Computed values

Q: What does r2SCAN+rVV10 give for silicon diselenide (SiSe2) (space group Pa-3)?
A: The density of states within about 0.4 eV of the Fermi energy is 0.345 states/eV per atom.

Task: estimate the HSE06 result for Ba2YInAg2S2Se4 (space group C2/m) (+0.75% uniaxial strain along [100]).
Answer: lattice parameter along the a axis 13.98 angstrom, b 4.192 angstrom, unit-cell parameter c 10.57 angstrom, density 5.759 g/cm^3, average nearest-neighbor distance ⟨dNN⟩ 2.718 angstrom and shortest center-to-vertex distance in the S coordination polyhedron 2.544 angstrom